With HSE06//r2SCAN+rVV10, we obtain for hydroxylated bixbyite In2O3(111), with 3.4 bridging OH per nm², after adsorbing 2.3 HF per nm² (1.78 nm² cell) (remark: a rebuilt layer, which a real surface needn't reach) an Ev of the slab's upper half relative to E_vac of -7.55 eV and a vacuum-referenced CBM projected on the upper half of the slab of -4.78 eV.

With HSE06//r2SCAN+rVV10, we obtain for anatase TiO2(001) with 4.7 terminal OH nm⁻², after Br substitution of 0.8 OH nm⁻² (1.28 nm² surface cell) (remark: a rebuilt layer, which a real surface needn't reach) an Ev of the slab's upper half relative to E_vac of -8.44 eV and a vacuum-referenced CBM projected on the upper half of the slab of -5.11 eV.

With r2SCAN+rVV10, we obtain for initially bare InP(110), after adsorbing 20.4 F per nm² (1.47 nm² cell) (remark: a rebuilt layer, which a real surface needn't reach; this method missed its lab check on level shifts) an Ev of the slab's upper half relative to E_vac of -5.86 eV and a vacuum-referenced CBM projected on the upper half of the slab of -4.14 eV.

With HSE06//r2SCAN+rVV10, we obtain for Si(100)-(2×1) with mixed OH/H termination (one OH and one H on every dimer, all OH on a common side of the row) in which 0.8 OH/nm² have been swapped for Cl (1.18 nm² surface cell) (remark: r2SCAN+rVV10 missed its lab check on level shifts) an Ev of the slab's upper half relative to E_vac of -5.57 eV and a vacuum-referenced CBM projected on the upper half of the slab of -3.80 eV.

With HSE06//r2SCAN+rVV10, we obtain for HBr-adsorbed Ge(100) (θ = 4.7 HBr/nm², clean starting surface: p(2×2), buckled dimers) (1.28 nm² surface cell) (remark: a rebuilt layer, which a real surface needn't reach; r2SCAN+rVV10 missed its lab check on level shifts) an Ev of the slab's upper half relative to E_vac of -6.13 eV and a vacuum-referenced CBM projected on the upper half of the slab of -4.29 eV.

Calculations on MgO(100), initially unterminated, after 2.8 O/nm² were exchanged for 2 Br each (1.41 nm² surface cell) with HSE06//r2SCAN+rVV10 (remark: a rebuilt layer, which a real surface needn't reach) yield an Ev of the slab's upper half relative to E_vac of -7.75 eV and a vacuum-referenced CBM projected on the upper half of the slab of -2.69 eV.

With r2SCAN+rVV10, we obtain for the (0001) face of low quartz (SiO2), initially adsorbate-free and closed by Si–O–Si linkages, with HF adsorbed to an areal density of 0.7 nm⁻² (1.44 nm² surface cell) (remark: a rebuilt layer, which a real surface needn't reach) an Ev of the slab's upper half relative to E_vac of -8.59 eV and a vacuum-referenced CBM projected on the upper half of the slab of -2.25 eV.

With r2SCAN+rVV10, we obtain for Si0.5Ge0.5(100), with OH on each dimer's Si and H on its Ge, on alternate sides of the row, after replacing 3.3 OH per nm² by F (1.23 nm² cell) (remark: one random arrangement of the alloy; this method missed its lab check on level shifts) an Ev of the slab's upper half relative to E_vac of -5.71 eV and a vacuum-referenced CBM projected on the upper half of the slab of -4.39 eV.

With HSE06//r2SCAN+rVV10, we obtain for AlN(10-10), with one NH2 on each top Al and one H on each top N, after adsorbing 6.5 HF per nm² (0.93 nm² surface cell) an Ev of the slab's upper half relative to E_vac of -6.46 eV and a vacuum-referenced CBM projected on the upper half of the slab of -0.75 eV.

With r2SCAN+rVV10, we obtain for bare amorphous HfO2 (1.20 nm² cell) (remark: one patch of a glass that a learned potential made) an Ev of the slab's upper half relative to E_vac of -7.07 eV and a vacuum-referenced CBM projected on the upper half of the slab of -2.80 eV.

With r2SCAN+rVV10, we obtain for a rearranged form of fluorinated β-Ga2O3(010), with terminal F and bridging F, after replacing 2.2 O per nm² by 2 F each (1.37 nm² surface cell) (remark: a rebuilt layer, which a real surface needn't reach) an Ev of the slab's upper half relative to E_vac of -9.75 eV and a vacuum-referenced CBM projected on the upper half of the slab of -5.54 eV.

With HSE06//r2SCAN+rVV10, we obtain for 4H-SiC(0001), with one H on each top Si atom, after adsorbing 2.0 HCl per nm² (0.98 nm² cell) (remark: a rebuilt layer, which a real surface needn't reach; on the hexagonally stacked one of this polytype's two terraces; r2SCAN+rVV10 missed its lab check on level shifts) an Ev of the slab's upper half relative to E_vac of -7.03 eV and a vacuum-referenced CBM projected on the upper half of the slab of -3.35 eV.